DFT results

Crystal & Space group & System & Functional & Computed widest gap near the Fermi level [eV] & Computed gap between filled and empty levels [eV] & Net spin moment of the cell [μB] & Largest spin moment on one atom [μB] \\
\hline
ZrSe$_2$Br$_2$ & C2/m, no. 12 & substitutional tellurium impurity at the bromine site, 1/12 substitution & RS-DDH & 1.554 & 1.554 & 1 & 0.541 \\